Task: estimate the rev-vdW-DF2//r2SCAN+rVV10 result for the reaction SiH3Cl(g) → SiH3* + Cl* (dissociative adsorption) at the two atoms of one dimer (bare Si and bare Si) on otherwise H-saturated Si(001)(2×1) (in-plane supercell area 2.36 nm²) (remark: not checked against measurements).
Answer: E_ads before reaction (negative = bound) -0.44 eV and product energy referenced to the separated reactants -2.30 eV

Q: What does HSE06-D3(BJ)//r2SCAN+rVV10 give for the reaction O-SiMe2(NMe2)* + MeOH → O-SiMe2(OMe)* + HNMe2 (co-reactant's ligand exchange; following O-H* + SiMe2(NMe2)2 → O-SiMe2(NMe2)* + HNMe2; the grafted Si is bonded to one O of the surface) on hydroxylated α-cristobalite SiO2(101) with 4.9 single silanols per nm² (in-plane supercell area 1.63 nm²) (remark: not checked against measurements)?
A: The E_ads before reaction (negative = bound) is -0.80 eV, the reaction energy with both reactants and products at infinite separation is -0.27 eV and the energy of reaction from isolated reactants to isolated products, at the best site identified is -0.40 eV.